DFT (r2SCAN) gives a neutral rhodium antisite on the molybdenum site (Rh(Mo)) (site 1 of 2) in RhIrMo₂ (space group Pmm2) (32-atom host supercell, chemical potentials taken from the elemental phases) a ΔEf of -0.17 eV.
TM predicts that a neutral missing zinc atom (v(Zn)) in Zn₃Co₂Hf₃ (space group P31m) (24-atom host supercell, chemical potentials taken from the elemental phases) (remark: doubtful: it includes the strain energy of another functional's geometry) has a ΔEf of 2.09 eV.
DFT (LDA) gives a neutral missing sodium atom (v(Na)) in a sheet of TaNaOCl₄ (28-atom host supercell, chemical potentials taken from the elemental phases) (remark: doubtful: it includes the strain energy of another functional's geometry) a ΔEf of 4.74 eV.
DFT (r2SCAN) predicts that a neutral missing palladium atom (v(Pd)) (site 3 of 3) in AuPd₃Ca₂Si₄ (space group P4̄m2) (40-atom host supercell, chemical potentials taken from the elemental phases) has a ΔEf of 1.73 eV.